Simulation summary

With DFT-r2SCAN, we obtain for La4CoPdSn8 [Cm] a ⟨dNN⟩ (Co site, 5-fold coordination) of 2.532 Å.
With DFT-r2SCAN, we obtain for Co2Ti3O8 [C2/m] a ⟨dNN⟩ (Co site, 5-fold coordination) of 2.059 Å.